[DFT-r2SCAN] tetragonal BaIn2Ir4Sn4 (#121): In NQCC (absolute value) = 414 MHz, highest In NQR frequency = 67.1 MHz, electric field gradient (EFG) Vzz at tin nuclei = -30.5 ×10²¹ V/m², quadrupole asymmetry parameter for tin = 0.11
[DFT-r2SCAN] SrP6N12H4 (Fmm2): elastic modulus c11 = 203 GPa, elastic modulus c12 = 50.7 GPa, elastic modulus c13 = 63.2 GPa, elastic modulus c22 = 163 GPa, elastic modulus c23 = 45.2 GPa, elastic modulus c33 = 241 GPa